First-principles data

ScZrTiFe6 (I-4m2) | r²SCAN | ρ_calc: 6.71 g/cc | ΔE vs. competing phases: 2 meV/atom | cohesive energy (E_coh): 4.92 eV/atom | DOS at the Fermi level: 0.47 per eV per atom
Mg2Sc2Se5 (C2/m) | r2SCAN+rVV10 | ρ_calc: 4.36 g/cc | ΔE vs. competing phases: 15 meV/atom | cohesive energy (E_coh): 4.58 eV/atom
CdZn4O5 (Pmn21) | r²SCAN | ρ_calc: 6.20 g/cc | ΔE vs. competing phases: 15 meV/atom | cohesive energy (E_coh): 3.66 eV/atom
LaAgMgSe3 (Pc) | r2SCAN+rVV10 | ρ_calc: 5.62 g/cc | ΔE vs. competing phases: 40 meV/atom | cohesive energy (E_coh): 4.36 eV/atom | DOS at the Fermi level: 0.05 per eV per atom
GeSeS3 (Pc) | r2SCAN+rVV10 | ρ_calc: 3.21 g/cc | ΔE vs. competing phases: 29 meV/atom | cohesive energy (E_coh): 3.41 eV/atom
Mn2ZnAs2 (P42/nmc) | r²SCAN | ρ_calc: 5.36 g/cc | cohesive energy (E_coh): 3.09 eV/atom
Ba4CoS5 (Pca21) | r²SCAN | ρ_calc: 4.24 g/cc | ΔE vs. competing phases: 25 meV/atom | cohesive energy (E_coh): 4.78 eV/atom
BiSc3Te6 (Pm) | r2SCAN+rVV10 | ρ_calc: 5.78 g/cc | ΔE vs. competing phases: 14 meV/atom | cohesive energy (E_coh): 4.16 eV/atom
CuGa3O6 (Cm) | r²SCAN | ρ_calc: 5.87 g/cc | ΔE vs. competing phases: 42 meV/atom | cohesive energy (E_coh): 4.62 eV/atom
LaCuZrN2 (P21/m), nonmagnetic calculation | r²SCAN | ρ_calc: 7.51 g/cc | cohesive energy (E_coh): 5.99 eV/atom | DOS at the Fermi level: 0.274 per eV per atom
SrCrCoPdP3 (Pnma) | r²SCAN | ρ_calc: 5.68 g/cc | ΔE vs. competing phases: 96 meV/atom | cohesive energy (E_coh): 4.17 eV/atom | DOS at the Fermi level: 0.40 per eV per atom
La3Zr5Ta2 (Pmmn) | r²SCAN | ρ_calc: 8.01 g/cc | ΔE vs. competing phases: 71 meV/atom | cohesive energy (E_coh): 5.55 eV/atom | DOS at the Fermi level: 1.14 per eV per atom
Bi4OTe3IF3 (Cm) | r2SCAN+rVV10 | ρ_calc: 7.68 g/cc | ΔE vs. competing phases: 134 meV/atom | cohesive energy (E_coh): 3.17 eV/atom
Sc2SnTe5 (Cm) | r2SCAN+rVV10 | ρ_calc: 5.72 g/cc | ΔE vs. competing phases: 16 meV/atom | cohesive energy (E_coh): 4.01 eV/atom | DOS at the Fermi level: 0.17 per eV per atom
Zr6AlGe (P-1) | r²SCAN | ρ_calc: 6.32 g/cc | ΔE vs. competing phases: 51 meV/atom | cohesive energy (E_coh): 5.61 eV/atom | DOS at the Fermi level: 0.86 per eV per atom
Nb4Cr3Cu3 (P-3m1) | r²SCAN | ρ_calc: 8.07 g/cc | ΔE vs. competing phases: 83 meV/atom | cohesive energy (E_coh): 4.71 eV/atom | DOS at the Fermi level: 0.49 per eV per atom
CuSn2Bi3 (P3m1) | r2SCAN+rVV10 | ρ_calc: 8.68 g/cc | ΔE vs. competing phases: 54 meV/atom | cohesive energy (E_coh): 3.07 eV/atom | DOS at the Fermi level: 0.24 per eV per atom
Na4PbO4 (sodium orthoplumbate) (Cmcm) | r²SCAN | ρ_calc: 4.31 g/cc | ΔE vs. competing phases: 39 meV/atom | cohesive energy (E_coh): 3.47 eV/atom
In2GaAlAs4 (I-4) | r²SCAN | ρ_calc: 5.11 g/cc | ΔE vs. competing phases: 7 meV/atom | cohesive energy (E_coh): 3.30 eV/atom
GeAs2Se5 (C2) | r2SCAN+rVV10 | ρ_calc: 4.96 g/cc | ΔE vs. competing phases: 14 meV/atom | cohesive energy (E_coh): 3.15 eV/atom
Re2Mn2C (P-3m1) | r²SCAN | ρ_calc: 13.70 g/cc | cohesive energy (E_coh): 5.80 eV/atom | DOS at the Fermi level: 0.573 per eV per atom
Ti4B2C3 (P-3m1), nonmagnetic calculation | r²SCAN | ρ_calc: 4.78 g/cc | cohesive energy (E_coh): 7.00 eV/atom | DOS at the Fermi level: 0.135 per eV per atom
Ag2NbO3 (P31m) | r²SCAN | ρ_calc: 6.58 g/cc | ΔE vs. competing phases: 147 meV/atom | cohesive energy (E_coh): 5.05 eV/atom | DOS at the Fermi level: 0.16 per eV per atom
Ba2Sm2MnFe3O11 (P1) | r²SCAN | ρ_calc: 6.73 g/cc | ΔE vs. competing phases: 43 meV/atom
Ca2RuIn (Pmma) | r²SCAN | ρ_calc: 4.44 g/cc | ΔE vs. competing phases: 194 meV/atom | cohesive energy (E_coh): 3.37 eV/atom | DOS at the Fermi level: 0.74 per eV per atom
ScSi3 (Pmma) | r²SCAN | ρ_calc: 2.81 g/cc | ΔE vs. competing phases: 24 meV/atom | cohesive energy (E_coh): 4.92 eV/atom | DOS at the Fermi level: 0.27 per eV per atom
La4AsO2 (R-3m) | r2SCAN+rVV10 | ρ_calc: 5.71 g/cc | ΔE vs. competing phases: 125 meV/atom | cohesive energy (E_coh): 5.86 eV/atom | DOS at the Fermi level: 0.52 per eV per atom
Ta4N (P2/m) | r²SCAN | ρ_calc: 15.87 g/cc | ΔE vs. competing phases: 5 meV/atom | cohesive energy (E_coh): 7.94 eV/atom | DOS at the Fermi level: 0.48 per eV per atom
Nb3Ni (Pm-3n) | r²SCAN | ρ_calc: 8.60 g/cc | ΔE vs. competing phases: 59 meV/atom | cohesive energy (E_coh): 6.05 eV/atom | DOS at the Fermi level: 0.95 per eV per atom
NaNbN2 (R-3m) | r²SCAN | ρ_calc: 5.02 g/cc | ΔE vs. competing phases: 12 meV/atom | cohesive energy (E_coh): 5.26 eV/atom
LaCo2AlO5 (P63/mmc) | r2SCAN+U | ρ_calc: 5.16 g/cc | ΔE vs. competing phases: 206 meV/atom
Ag2Zn3O4 (P1) | r²SCAN | ρ_calc: 6.62 g/cc | ΔE vs. competing phases: 22 meV/atom | cohesive energy (E_coh): 3.51 eV/atom | DOS at the Fermi level: 0.01 per eV per atom